Simulation summary

Calculations on a Ga atom (neighbours O at 1.80, 1.82, 1.85 and 1.92 Å; nearest metal Ga at 2.93 Å; 2.25 Å from the defect) at an O vacancy holding one H (charge 0; as H on metal; the missing O was bonded to 3 Ga; nearest metals Ga at 1.1 Å, Ga at 1.8 Å, Ga at 3.0 Å, Ga at 3.5 Å and Ga at 3.7 Å) in non-crystalline Ga2O3 with HSE06 on r2SCAN geometries (remark: a learned potential made the glass; this form is never the stable one in HSE06) yield a l = 0 component of the spin population in the atom's PAW augmentation sphere of -0.001 electrons, a p-projected spin density integrated over the atomic PAW sphere of -0.001 electrons and an on-site d spin population (PAW sphere) of 0.003 electrons.
With HSE06 on r2SCAN geometries, we obtain for an O atom (neighbours Ga at 1.90 Å (which has 3 O), Ga at 1.91 Å (4 O), Ga at 1.97 Å (4 O); 2.18 Å from the defect) at an O vacancy (charge +1; the missing O was bonded to 3 Ga; nearest metals Ga at 1.9 Å, Ga at 1.9 Å, Ga at 2.1 Å, Ga at 3.5 Å and Ga at 3.6 Å) in amorphous oxide with a metal composition of In:Ga:Zn = 1:3:2 (remark: a learned potential made the glass; this form is never the stable one in HSE06) a l = 0 component of the spin population in the atom's PAW augmentation sphere of 0.010 electrons and a p-projected spin density integrated over the atomic PAW sphere of 0.045 electrons.
With HSE06 on r2SCAN geometries, we obtain for an In atom (neighbours O at 2.04, 2.04, 2.05 and 2.07 Å; nearest metal Zn at 3.21 Å; 3.02 Å from the defect) at an O vacancy (charge +1; the missing O was bonded to 2 In and 1 Ga; nearest metals In at 2.3 Å, In at 2.4 Å, Ga at 2.9 Å, In at 3.0 Å and Zn at 3.4 Å) in amorphous oxide with a metal composition of In:Ga:Zn = 2:3:1 (remark: a learned potential made the glass; it may ionize in a larger cell; this form is never the stable one in HSE06) a l = 0 component of the spin population in the atom's PAW augmentation sphere of 0.006 electrons, a p-projected spin density integrated over the atomic PAW sphere of 0.000 electrons and an on-site d spin population (PAW sphere) of 0.000 electrons.
With HSE06 on r2SCAN geometries, we obtain for an In atom (neighbours O at 2.13, 2.22, 2.24, 2.42 and 2.43 Å; H at 1.88 Å; nearest metal Zn at 3.10 Å; 1.88 Å from the defect) at an O vacancy holding one H (charge 0; as H on metal; the missing O was bonded to 2 In and 2 Zn; nearest metals In at 1.9 Å, Zn at 2.0 Å, Zn at 2.2 Å, In at 2.7 Å and Zn at 3.5 Å) in amorphous oxide with a metal composition of In:Ga:Zn = 1:1:2 (remark: a learned potential made the glass; this form is never the stable one in HSE06) a l = 0 component of the spin population in the atom's PAW augmentation sphere of 0.008 electrons, a p-projected spin density integrated over the atomic PAW sphere of 0.006 electrons and an on-site d spin population (PAW sphere) of 0.002 electrons.
Calculations on a Ga atom (neighbours O at 1.84, 1.85, 1.88 and 1.94 Å; nearest metal Ga at 2.69 Å; 4.61 Å from the defect) at an O vacancy (charge +1; the missing O was bonded to 3 Ga; nearest metals Ga at 2.0 Å, Ga at 2.4 Å, Ga at 2.5 Å, Ga at 3.1 Å and Zn at 3.5 Å) in a-Ga-Zn-O (cation ratio Ga:Zn = 5:1) with LAK on r2SCAN geometries (remark: a learned potential made the glass; this form is never the stable one in HSE06) yield a l = 0 component of the spin population in the atom's PAW augmentation sphere of 0.004 electrons, a p-projected spin density integrated over the atomic PAW sphere of 0.003 electrons and an on-site d spin population (PAW sphere) of 0.001 electrons.
With LAK on r2SCAN geometries, we obtain for an In atom (neighbours O at 2.08, 2.10, 2.17, 2.17 and 2.25 Å; nearest metal In at 2.98 Å; 2.09 Å from the defect) at an O vacancy (charge +1; the missing O was bonded to 2 In and 1 Ga; nearest metals In at 1.9 Å, In at 2.1 Å, Ga at 2.3 Å, In at 3.3 Å and In at 3.7 Å) in amorphous In-Ga-Zn oxide (In:Ga:Zn = 3:1:2) (remark: a learned potential made the glass; it may ionize in a larger cell; this form is never the stable one in HSE06) a l = 0 component of the spin population in the atom's PAW augmentation sphere of 0.034 electrons, a p-projected spin density integrated over the atomic PAW sphere of 0.042 electrons and an on-site d spin population (PAW sphere) of 0.012 electrons.
Calculations on an In atom (neighbours O at 2.14, 2.15, 2.22 and 2.30 Å; nearest metal Zn at 2.96 Å; 2.39 Å from the defect) with the most spin in its sphere at an O vacancy (charge +1; the missing O was bonded to 3 In and 1 Ga; nearest metals In at 2.4 Å, In at 2.4 Å, In at 2.6 Å, Ga at 2.9 Å and Zn at 3.1 Å) in amorphous oxide with a metal composition of In:Ga:Zn = 1:2:1 with LAK on r2SCAN geometries (remark: a learned potential made the glass; it may ionize in a larger cell; this form is never the stable one in HSE06) yield a l = 0 component of the spin population in the atom's PAW augmentation sphere of 0.173 electrons, a p-projected spin density integrated over the atomic PAW sphere of 0.044 electrons and an on-site d spin population (PAW sphere) of -0.003 electrons.
With LAK on r2SCAN geometries, we obtain for a Zn atom (neighbours O at 1.86 and 1.92 Å; nearest metal Ga at 2.70 Å; 1.83 Å from the defect) with the most spin in its sphere at an O vacancy (charge +1; the missing O was bonded to 1 Ga and 2 Zn; nearest metals Zn at 1.8 Å, Ga at 1.8 Å, Zn at 2.3 Å, Zn at 2.6 Å and Zn at 3.2 Å) in non-crystalline InGaZnO4 (remark: a learned potential made the glass; it may ionize in a larger cell; this form is never the stable one in HSE06) a l = 0 component of the spin population in the atom's PAW augmentation sphere of 0.075 electrons, a p-projected spin density integrated over the atomic PAW sphere of 0.061 electrons and an on-site d spin population (PAW sphere) of 0.009 electrons.
With LAK on r2SCAN geometries, we obtain for a Zn atom (neighbours O at 1.88, 1.91, 2.04 and 2.12 Å; nearest metal Zn at 2.80 Å; 2.62 Å from the defect) at an O vacancy (charge +1; the missing O was bonded to 1 Ga and 2 Zn; nearest metals Ga at 1.6 Å, Zn at 1.7 Å, Zn at 2.6 Å, Ga at 3.0 Å and Zn at 3.7 Å) in amorphous In-Ga-Zn oxide (In:Ga:Zn = 1:3:6) (remark: a learned potential made the glass; this form is never the stable one in HSE06) a l = 0 component of the spin population in the atom's PAW augmentation sphere of -0.002 electrons, a p-projected spin density integrated over the atomic PAW sphere of -0.002 electrons and an on-site d spin population (PAW sphere) of 0.001 electrons.
With HSE06 on r2SCAN geometries, we obtain for a Ga atom (neighbours O at 1.87, 1.95, 1.97, 1.97, 2.11 and 2.29 Å; nearest metal Ga at 2.89 Å; 4.45 Å from the defect) at an O vacancy (charge +1; the missing O was bonded to 1 In and 1 Ga; nearest metals Ga at 1.9 Å, In at 1.9 Å, Ga at 2.7 Å, Zn at 3.0 Å and Ga at 3.6 Å) in amorphous oxide with a metal composition of In:Ga:Zn = 1:4:1 (remark: a learned potential made the glass; this form is never the stable one in HSE06) a l = 0 component of the spin population in the atom's PAW augmentation sphere of 0.002 electrons, a p-projected spin density integrated over the atomic PAW sphere of 0.002 electrons and an on-site d spin population (PAW sphere) of 0.001 electrons.
With LAK on r2SCAN geometries, we obtain for an H atom (neighbours Ga at 1.96 Å (which has 4 O); nearest O at 2.62 and 2.63 Å; H at 0.884 Å) at an O vacancy holding two H (charge +1; as H2; the missing O was bonded to 3 Ga; nearest metals Ga at 2.2 Å, Ga at 2.2 Å, Ga at 2.5 Å, In at 3.5 Å and Ga at 3.7 Å) in a-In-Ga-O (cation ratio In:Ga = 1:5) (remark: a learned potential made the glass; it may ionize in a larger cell; this form is never the stable one in HSE06) a l = 0 component of the spin population in the atom's PAW augmentation sphere of 0.041 electrons.
Calculations on a Zn atom (neighbours O at 1.89, 1.91 and 2.01 Å; nearest metal Zn at 2.76 Å; 2.25 Å from the defect) at an O vacancy (charge +1; the missing O was bonded to 1 Ga and 3 Zn; nearest metals Ga at 1.6 Å, Zn at 2.3 Å, Zn at 2.4 Å, Zn at 2.5 Å and Ga at 3.5 Å) in a-Ga-Zn-O (cation ratio Ga:Zn = 1:2) with LAK on r2SCAN geometries (remark: a learned potential made the glass; this form is never the stable one in HSE06) yield a l = 0 component of the spin population in the atom's PAW augmentation sphere of 0.019 electrons, a p-projected spin density integrated over the atomic PAW sphere of 0.035 electrons and an on-site d spin population (PAW sphere) of 0.017 electrons.
Calculations on an O atom (neighbours Ga at 1.88 Å (which has 3 O), Zn at 2.06 Å (4 O), Zn at 2.09 Å (4 O), In at 2.30 Å (5 O); 2.35 Å from the defect) at an O vacancy (charge +1; the missing O was bonded to 1 In, 1 Ga and 1 Zn; nearest metals Ga at 1.7 Å, In at 1.9 Å, Zn at 2.0 Å, Ga at 3.2 Å and Zn at 3.5 Å) in amorphous oxide with a metal composition of In:Ga:Zn = 2:1:1 with HSE06 on r2SCAN geometries (remark: a learned potential made the glass; this form is never the stable one in HSE06) yield a l = 0 component of the spin population in the atom's PAW augmentation sphere of 0.008 electrons and a p-projected spin density integrated over the atomic PAW sphere of 0.064 electrons.
With HSE06 on r2SCAN geometries, we obtain for an In atom (neighbours O at 2.13, 2.19, 2.22, 2.22, 2.39 and 2.53 Å; nearest metal Zn at 2.92 Å; 4.74 Å from the defect) at interstitial H (charge 0; as H on metal; nearest metals Zn at 1.7 Å, Ga at 2.0 Å, In at 2.9 Å, In at 3.0 Å and Ga at 3.2 Å) in amorphous oxide with a metal composition of In:Ga:Zn = 2:1:2 (remark: a learned potential made the glass; the structure isn't a minimum in HSE06; this form is never the stable one in HSE06) a l = 0 component of the spin population in the atom's PAW augmentation sphere of -0.002 electrons, a p-projected spin density integrated over the atomic PAW sphere of 0.000 electrons and an on-site d spin population (PAW sphere) of 0.001 electrons.
Calculations on an H atom (neighbours Zn at 1.80 Å (which has 3 O), Zn at 1.87 Å (4 O); nearest O at 2.13 and 2.31 Å) with the most spin in its sphere at an O vacancy holding two H (charge +1; as two H on metals; the missing O was bonded to 2 In and 2 Zn; nearest metals Zn at 2.0 Å, In at 2.0 Å, Zn at 2.2 Å, In at 2.9 Å and Ga at 3.0 Å) in amorphous oxide with a metal composition of In:Ga:Zn = 1:1:4 with HSE06 on r2SCAN geometries (remark: a learned potential made the glass; the structure isn't a minimum in HSE06; this form is never the stable one in HSE06) yield a l = 0 component of the spin population in the atom's PAW augmentation sphere of 0.217 electrons.
Calculations on a Ga atom (neighbours O at 1.78, 1.83 and 1.87 Å; nearest metal Ga at 2.83 Å; 2.29 Å from the defect) at an O vacancy holding one H (charge 0; as H on metal; the missing O was bonded to 2 Ga and 1 Zn; nearest metals Zn at 1.9 Å, Ga at 1.9 Å, Ga at 2.3 Å, Zn at 3.3 Å and Ga at 3.3 Å) in amorphous Ga-Zn oxide (Ga:Zn = 1:1) with r2SCAN (remark: a learned potential made the glass; this form is never the stable one in HSE06) yield a l = 0 component of the spin population in the atom's PAW augmentation sphere of 0.027 electrons, a p-projected spin density integrated over the atomic PAW sphere of 0.063 electrons and an on-site d spin population (PAW sphere) of 0.017 electrons.
Calculations on an O atom (neighbours Zn at 1.93 Å (which has 4 O), Zn at 1.93 Å (3 O), Zn at 1.95 Å (4 O), Zn at 2.06 Å (4 O); 3.12 Å from the defect) at an O vacancy (charge +1; the missing O was bonded to 1 In and 2 Zn; nearest metals Zn at 1.9 Å, Zn at 1.9 Å, In at 2.1 Å, Zn at 3.3 Å and Zn at 3.4 Å) in a-In-Zn-O (cation ratio In:Zn = 1:2) with HSE06 on r2SCAN geometries (remark: a learned potential made the glass; this form is never the stable one in HSE06) yield a l = 0 component of the spin population in the atom's PAW augmentation sphere of 0.004 electrons and a p-projected spin density integrated over the atomic PAW sphere of 0.046 electrons.
With LAK on r2SCAN geometries, we obtain for an H atom (neighbours Ga at 1.58 Å (which has 3 O); nearest O at 2.69 and 2.75 Å) at an O vacancy holding one H (charge 0; as H on metal; the missing O was bonded to 2 Ga; nearest metals Ga at 1.6 Å, Ga at 1.9 Å, Ga at 2.6 Å, In at 3.2 Å and Ga at 3.5 Å) in amorphous In-Ga oxide (In:Ga = 1:2) (remark: a learned potential made the glass; it may ionize in a larger cell; this form is never the stable one in HSE06) a l = 0 component of the spin population in the atom's PAW augmentation sphere of 0.041 electrons.
With HSE06 on r2SCAN geometries, we obtain for an In atom (neighbours O at 2.08, 2.09, 2.18, 2.21 and 2.46 Å; nearest metal Zn at 2.99 Å; 2.4 Å from the defect) at an O vacancy (charge +1; the missing O was bonded to 4 In; nearest metals In at 1.7 Å, In at 2.2 Å, In at 2.3 Å, In at 2.4 Å and Zn at 3.7 Å) in amorphous In-Ga-Zn oxide (In:Ga:Zn = 5:1:6) (remark: a learned potential made the glass; it may ionize in a larger cell; this form is never the stable one in HSE06) a l = 0 component of the spin population in the atom's PAW augmentation sphere of 0.019 electrons, a p-projected spin density integrated over the atomic PAW sphere of 0.003 electrons and an on-site d spin population (PAW sphere) of 0.004 electrons.
With HSE06 on r2SCAN geometries, we obtain for a Ga atom (neighbours O at 1.83, 1.94, 2.04 and 2.10 Å; nearest metal Ga at 2.71 Å; 1.73 Å from the defect) with the most spin in its sphere at an O vacancy (charge +1; the missing O was bonded to 1 In and 2 Ga; nearest metals Ga at 1.7 Å, Ga at 1.7 Å, In at 2.6 Å, In at 3.6 Å and In at 3.9 Å) in a-In-Ga-O (cation ratio In:Ga = 1:1) (remark: a learned potential made the glass; this form is never the stable one in HSE06) a l = 0 component of the spin population in the atom's PAW augmentation sphere of 0.075 electrons, a p-projected spin density integrated over the atomic PAW sphere of 0.089 electrons and an on-site d spin population (PAW sphere) of 0.011 electrons.
With LAK on r2SCAN geometries, we obtain for an In atom (neighbours O at 2.14, 2.17, 2.19, 2.21, 2.22 and 2.35 Å; nearest metal Zn at 2.91 Å; 4.28 Å from the defect) at interstitial H (charge 0; as H on metal; nearest metals Zn at 1.7 Å, In at 2.1 Å, In at 2.4 Å, In at 3.0 Å and In at 3.3 Å) in a-In-Zn-O (cation ratio In:Zn = 1:1) (remark: a learned potential made the glass; the structure isn't a minimum in HSE06; this form is never the stable one in HSE06) a l = 0 component of the spin population in the atom's PAW augmentation sphere of -0.002 electrons, a p-projected spin density integrated over the atomic PAW sphere of 0.000 electrons and an on-site d spin population (PAW sphere) of 0.001 electrons.
With LAK on r2SCAN geometries, we obtain for an O atom (neighbours Zn at 1.93 Å (which has 4 O), Zn at 2.01 Å (4 O), In at 2.19 Å (6 O), In at 2.34 Å (6 O); 2.45 Å from the defect) at interstitial H (charge 0; as H on metal; nearest metals Zn at 1.7 Å, Zn at 2.4 Å, In at 2.8 Å, In at 3.1 Å and Zn at 3.2 Å) in a-In-Zn-O (cation ratio In:Zn = 2:1) (remark: a learned potential made the glass; the structure isn't a minimum in HSE06; this form is never the stable one in HSE06) a l = 0 component of the spin population in the atom's PAW augmentation sphere of 0.005 electrons and a p-projected spin density integrated over the atomic PAW sphere of 0.073 electrons.
With HSE06 on r2SCAN geometries, we obtain for a Ga atom (neighbours O at 1.83, 1.87, 1.89 and 1.96 Å; nearest metal Zn at 2.76 Å; 1.63 Å from the defect) at an O vacancy (charge +1; the missing O was bonded to 3 Ga; nearest metals Ga at 1.6 Å, Ga at 1.8 Å, Ga at 1.9 Å, Ga at 3.3 Å and Zn at 3.5 Å) in a-Ga-Zn-O (cation ratio Ga:Zn = 2:1) (remark: a learned potential made the glass; it may ionize in a larger cell; this form is never the stable one in HSE06) a l = 0 component of the spin population in the atom's PAW augmentation sphere of 0.025 electrons, a p-projected spin density integrated over the atomic PAW sphere of 0.026 electrons and an on-site d spin population (PAW sphere) of 0.010 electrons.